amorphous InGaZnO4 of low density (5.53 g/cm³), Zn atom (neighbours O at 1.92, 1.93, 1.99 and 2.01 Å; nearest metal Zn at 3.00 Å; 4.71 Å from the defect) at an O vacancy holding one H (charge 0; as H on metal; the missing O was bonded to 3 In and 1 Ga; nearest metals Ga at 1.9 Å, In at 2.3 Å, In at 2.5 Å, In at 2.8 Å and In at 2.9 Å)
functional: LAK on r2SCAN geometries
remark: not checked against measurements; a learned potential made the glass; the isotropic part lacks core polarization; this form is never the stable one in HSE06
isotropic ⁶⁷Zn hyperfine coupling: -7.1 MHz
principal ⁶⁷Zn hyperfine value (smallest in size): -6.7 MHz
principal ⁶⁷Zn hyperfine value (middle in size): -6.9 MHz
principal ⁶⁷Zn hyperfine value (largest in size): -7.6 MHz